First-principles data

formula & symmetry & case & functional & result \\
\hline
2H-YCuO2 & - & W at the Cu position (W_Cu), site fraction 1/8 & r²SCAN+rVV10 & substitution energy E_sub 3.6 eV \\
MgAc2O4 & I4/mmm, #139 & P at the O position (P_O) (next to 2 Mg), site fraction 1/20 & TASK & net spin magnetic moment per cell 1.005 Bohr magnetons; largest atomic spin magnetic moment 0.340 Bohr magnetons \\